At the HSE06+D3(BJ) level, a neutral Zr interstitial in HfZr2TaSe8 (C2/m) (24-atom cell) shows a density of electronic states g(E) within roughly 0.4 eV on either side of the Fermi level of 0.249 states/eV per atom.

At the r2SCAN meta-GGA level, a (0001)-oriented surface of rhombohedral Ba8Sr6Ir (R-3) (14.1 Å film) shows an electron work function of 2.44 eV.

According to HSE06+D3, a sheet of InGa5Se5S (Cm) (2 layers) (remark: doubtful) has a valence band maximum below the vacuum level of 5.96 eV.

According to r2SCAN meta-GGA, a (100)-oriented surface of tetragonal TaW6 (I4/mmm) (4.8 Å film) has a mean nearest-neighbour (NN) spacing of 2.569 Å, a distance between the top and bottom atomic planes of the slab of 3.946 Å and a shortest interatomic contact of 2.318 Å.

At the r2SCAN meta-GGA level, the (001) surface of PtBiSe (P213) (9.7 Å film) shows a density of electronic states g(E) within roughly 0.2 eV on either side of the Fermi level of 0.397 states/eV per atom.

According to r²SCAN-L, Cl replacing O in cubic plutonium dioxide (PuO2) (Fm-3m) (1 in 16) (remark: doubtful) has a density of electronic states g(E) within roughly 0.4 eV on either side of the Fermi level of 0.852 states/eV per atom and an electron spin polarization in an energy window around EF of 100 %.

According to DFT (PBEsol), the neutral Ga self-interstitial in tetragonal Y2PdGa7 (P4mm) (30-atom cell) has a density of electronic states g(E) within roughly 0.4 eV on either side of the Fermi level of 0.361 states/eV per atom.

According to PET-OMAD-S (machine-learned potential), a neutral P vacancy (site 3 of 6) in AlB7P6As2 (P3m1) (48-atom cell, from the pure elements) has a formation energy E_f of 5.78 eV.